Computed values

Calculations on Pb<sub>3</sub>MgSe<sub>4</sub> (P4/mmm) with PET-OMat-S (machine-learned potential) yield a VRH shear modulus G of 23.60 GPa, a Hill Young's modulus E<sub>H</sub> of 60.67 GPa, a C<sub>11</sub> of 78.22 GPa, a C<sub>12</sub> of 46.71 GPa, a C<sub>13</sub> of 15.82 GPa and a C<sub>33</sub> of 110.5 GPa.
Calculations on RbAuClF<sub>2</sub> (C2/m) with PET-MAD-S 1.6 (machine-learned potential) (remark: doubtful: it relaxed to a cell whose proportions differ from the given one's by over 8%) yield a VRH shear modulus G of 5.69 GPa, a Hill Young's modulus E<sub>H</sub> of 15.13 GPa, a maximum phonon frequency at Γ (simulation cell) of 586.8 1/cm, a VRH Poisson's ratio of 0.329, a longitudinal sound speed in the polycrystalline material of 2.125 km/s and a shear sound speed (polycrystalline) of 1.074 km/s.